DFT results

Crystal	Space group	Case	Theory	Remark	Result
YMoN₃	C2/c	temp. 300 K	DFT-r2SCAN	-	frequency below which heat is carried (50%) 60 cm-1; frequency below which heat is carried (90%) 168 cm-1
(NH₄)₂S₂O₈	P2₁/c	-	r2SCAN+rVV10	-	mean on site force constant (N) 1066 N/m; mean on site force constant (H) 269 N/m; mean on site force constant (S) 1253 N/m; mean on site force constant (O) 367 N/m
Nd3MnGaS7	P63	at 600 K	DFT-r2SCAN	-	median free path (heat carriers) 23 nm; median speed (heat carriers) 2.4 km/s; median lifetime (heat carriers) 7.2 ps
Ca3Al3SbSi2O14	P321	-	DFT-r2SCAN	-	specific heat at 300 K 0.657 J/(g K)
YbBi2O4I	P4/mmm	-	DFT-r2SCAN	-	energy above hull 0.0 meV/atom; cohesive energy 4.35 eV/atom; density 8.90 g/cm³; formation energy with spin-orbit coupling -1.855 eV/atom
Cs3Fe2F9	P63/mmc	-	r2SCAN+U	-	highest phonon frequency 578 cm-1; highest longitudinal phonon frequency at gamma 578 cm-1; mean phonon frequency 222 cm-1; Debye temperature of the mean phonon frequency 425 K; widest phonon gap 65 cm-1; zero point energy 41.2 meV/atom
Ca₄Se₃S	P2/c	-	r2SCAN+rVV10	-	mean on site force constant (Ca) 84 N/m; mean on site force constant (Se) 92 N/m; mean on site force constant (S) 83 N/m
Ru₂SbAs₃	Pm	free holes	r2SCAN+SOC	The undoped crystal's own electrons and holes change the coefficient by 10 μV/K or more up to 10¹⁹ per cm³ at 600 K and up to 10²⁰ at 900 K, and the second set's often at heavier doping and lower temperature too. Those values hang on the gap, and on giving electrons and holes the same relaxation time. r2SCAN usually makes a gap too narrow. HSE06 gives these bands a gap of 0.64 eV	Seebeck coefficient at 900 K (doping 1e+18 per cm³) 35 μV/K; Seebeck coefficient at 900 K (doping 1e+19 per cm³) 74 μV/K; Seebeck coefficient at 900 K (doping 1e+20 per cm³) 255 μV/K; Seebeck coefficient at 900 K (doping 1e+21 per cm³) 162 μV/K
Ba4AsPO	Cmcm	-	r2SCAN+SOC	The undoped crystal's own electrons and holes change the coefficient by 10 μV/K or more up to 10¹⁸ per cm³ at 900 K, and the second set's often at heavier doping and lower temperature too. Those values hang on the gap, and on giving electrons and holes the same relaxation time. r2SCAN usually makes a gap too narrow. HSE06 gives these bands a gap of 1.19 eV	undoped conductivity over relaxation time (a, 600 K) 0.00073 ×10¹⁸ per Ω m s; undoped conductivity over relaxation time (a, 900 K) 0.029 ×10¹⁸ per Ω m s; undoped conductivity over relaxation time (b, 600 K) 0.00020 ×10¹⁸ per Ω m s; undoped conductivity over relaxation time (b, 900 K) 0.0080 ×10¹⁸ per Ω m s; undoped conductivity over relaxation time (c, 600 K) 0.00073 ×10¹⁸ per Ω m s; undoped conductivity over relaxation time (c, 900 K) 0.029 ×10¹⁸ per Ω m s
ScCrO₃ (scandium chromite)	Pnma	-	r2SCAN+U and HSE06	-	electronic permittivity 4.85; ionic permittivity 14.5; refractive index 2.20; birefringence 0.063; reflectance below the gap 0.141; electronic polarisability 6.69 Å³ per formula unit
tetragonal double perovskite barium holmium tantalate	-	temp. 300 K	DFT-r2SCAN	-	cubic forces at classical thermal displacements percent of harmonic 13; four phonon percent of heat carrying phonons scattering 24; tunnelling percent of conductivity 19
Y₃CuGeS₇	P6₃	temp. 600 K	DFT-r2SCAN	-	lattice thermal conductivity 1.1 W/(m K); isotopically pure lattice thermal conductivity 1.1 W/(m K); lattice thermal conductivity in 100 nm grains 0.95 W/(m K); lattice thermal diffusivity 0.57 mm²/s; isochoric heat capacity 1.97 MJ/(m³ K); heat capacity weighted anharmonic linewidth percent of frequency 4.4
MgV5O12	P1	-	r2SCAN+U	-	calculated least direct gap 0.65 eV
Ca6AlN5	P63/mcm	-	r2SCAN+SOC	The undoped crystal's own electrons and holes change the coefficient by 10 μV/K or more up to 10¹⁹ per cm³ at 900 K, and the second set's often at heavier doping and lower temperature too. Those values, of which some even have their sign reversed, hang on the gap, and on giving electrons and holes the same relaxation time. r2SCAN usually makes a gap too narrow. HSE06 gives these bands a gap of 1.50 eV	undoped carriers of each sign (600 K) 1.4e+16 per cm³; undoped carriers of each sign (900 K) 6.2e+17 per cm³
Tb2NiMnO6	P21/c	at 300 K	r2SCAN+U	-	frequency below which heat is carried (50%) 59 cm-1; frequency below which heat is carried (90%) 191 cm-1
SrB₄O₇ (strontium tetraborate)	Pmn2₁	free holes	HSE06+SOC	-	highest power factor over relaxation time (300 K) 15 ×10¹⁰ W/(m K² s); highest power factor over relaxation time (600 K) 22 ×10¹⁰ W/(m K² s); highest power factor over relaxation time (900 K) 24 ×10¹⁰ W/(m K² s)